Nb2TeSeS2 (Pm) by HSE06+D3(BJ) (remark: doubtful: it includes the strain energy of another functional's geometry) → energy of mixing from NbSeS and NbTeS in the R3m structure -7.850 meV/atom